r²SCAN+rVV10 run on polar o-ZrO2 co-doped on the cation sublattice with Ge (3.12%) and Ti (3.12%), no applied stress, one quasirandom Zr30GeTiO64 supercell, single-domain homogeneous reversal by way of the T phase (P4_2/nmc) (remark: this method missed its lab check; real films switch at far lower fields) finished: intrinsic coercive field from the path's steepest slope (forward) = 8.3 MV/cm, intrinsic coercive field from the path's steepest slope (backward) = 7.8 MV/cm